DFT results

A sheet of InSe (+1% biaxial strain in its plane) was studied in DFT-r2SCAN, where its ionization energy equals 5.67 eV.
Within PET-OMAD-S (machine-learned potential), PbSiBi₂ (#160) (remark: doubtful: it includes the strain energy of another functional's geometry) is found to have a ΔE_f of 0.35 eV atom⁻¹.
Na₂CoMo₂O₈ (#2) was studied in DFT-r2SCAN, where its maximum site-projected spin moment equals 2.680 Bohr magnetons.
Within DFT-HSE06, Al5PAs4 (I-4m2) is found to have a calculated VBM–CBM gap of 2.12 eV.
Within Stillinger-Weber (force field), zinc-blende CdTe (+3% shear deformation between [110] and [001]) is found to have a strain-induced change in total energy of 1.714 meV/atom and a shear stress τ of 0.531 GPa.
Within rev-vdW-DF2, PbSiCSn (#160) is found to have a crystallographic density D_x of 7.240 g/cm^3, a mean nearest-neighbour distance of 2.242 Å, a unit-cell edge length a of 3.308 Å, a unit-cell edge length c of 53.14 Å and an average distance from the Pb site to the atoms in its nearest-neighbour shell of 3.170 Å.
Fe2Pt3 (I4/mmm) was studied in MACE-MPA-0 (machine-learned potential), where its volume per atom equals 14.4 Å³/atom.
ordered CdTe₀.₂₅S₀.₂₅Se₀.₅ (#156) (-3% (0001) biaxial strain) was studied in DFT-PBEsol, where its volume per atom equals 27.6 Å³/atom.